DFT results

CsH₂NaO₂ in Pm by PBEsol → conduction-band effective mass 0.48 mₑ
GeMnO₄ in Cmmm, -1% biaxial strain in the (001) plane by PBE → conduction-band effective mass 0.46 mₑ
BN₂Sc in P3m1, at 5 GPa by TASK (remark: doubtful) → conduction-band effective mass 0.85 mₑ
Al₃BN₄ in Cm by SCAN → conduction-band effective mass 0.44 mₑ
GeO₈SiSn₂ in P2/m, +1.5% biaxial strain in the (001) plane by PBE → conduction-band effective mass 0.22 mₑ
S₂Se₂TeZn₅ in Imm2 by PBEsol → conduction-band effective mass 0.11 mₑ
Mo₂SSe₃ in Imm2, +1% biaxial strain in the (010) plane by GFN1-xTB (tight binding) (remark: doubtful: it relaxed to a cell whose proportions differ from the given one's by over 8%) → conduction-band effective mass 0.87 mₑ
α-LiH2N in I-4 by PBEsol → conduction-band effective mass 0.55 mₑ
CdF₄Pb in P4/mmm, -1.5% uniaxial strain along [110] by PW91 → conduction-band effective mass 0.50 mₑ
Ga2Al3As5 in R3m, on the lattice of In2Al3As5 by rSCAN → conduction-band effective mass 0.07 mₑ
BiO₆SbSr in P312, at 15 GPa by PBEsol → conduction-band effective mass 0.41 mₑ
FeGaO₆Sb₂ in R3 by PBEsol (remark: doubtful) → conduction-band effective mass 7.57 mₑ
AuInS₃ in C2/c, +2.4% biaxial strain in the (100) plane, other dimensions held by PBEsol → conduction-band effective mass 0.80 mₑ
Al₄AsP₃ in Cm by PBEsol+D3 (remark: doubtful) → conduction-band effective mass 0.31 mₑ
HgS₄Zn₃ in P3m1, +1.5% biaxial strain in the (0001) plane by PBE → conduction-band effective mass 0.12 mₑ
cubic NaAsF6 in Fm-3m, on the lattice of NaPF6 by PBEsol → conduction-band effective mass 0.91 mₑ
C₈Si₇Sn in P3m1 by PBE → conduction-band effective mass 0.39 mₑ
AlGa₂N₄Y in I-4 by r2SCAN → conduction-band effective mass 0.26 mₑ
Y3Sc2BN6 in P2/m by r2SCAN → conduction-band effective mass 0.30 mₑ
Na6Se2O8FCl in Fm-3m by PBE+D4 → conduction-band effective mass 0.58 mₑ
B₂HgO₆Sr₂ in R-3m by PBEsol → conduction-band effective mass 0.38 mₑ
Na₅RbS₆ in Amm2, -1.5% biaxial strain in the (010) plane by PBEsol → conduction-band effective mass 0.32 mₑ
GaN₃Y₂ in P3m1 by LAK → conduction-band effective mass 0.32 mₑ
O₃RuTi in Cc by PBE → conduction-band effective mass 1.55 mₑ
Cd₄MgTe₅ in I-4m2 by PBE → conduction-band effective mass 0.09 mₑ
GeSi₃ in P3m1, -1.5% biaxial strain in the (0001) plane by GFN1-xTB (tight binding) (remark: doubtful) → conduction-band effective mass 0.43 mₑ
InGaAl4As6 in C222, -1.2% biaxial strain in the (001) plane by r2SCAN (remark: doubtful) → conduction-band effective mass 0.34 mₑ
O₆SnSrTi₂ in P4/mmm by PBEsol (remark: doubtful) → conduction-band effective mass 0.59 mₑ
O₂Ti in Fd-3m by LDA → conduction-band effective mass 0.89 mₑ; vs experimental value: O2Ti (anatase, I41/amd): electron mass 1 m_e (approximate)
NaLiAsPN4 in I-4, -1.5% uniaxial strain along [001] by PBEsol → conduction-band effective mass 0.53 mₑ
S₂Se₄Sn₃, two-dimensional crystal by optB88-vdW (remark: doubtful) → conduction-band effective mass 0.35 mₑ
In₂SSe in Pmn2₁, -1.6% biaxial strain in the (001) plane by PBE → conduction-band effective mass 0.30 mₑ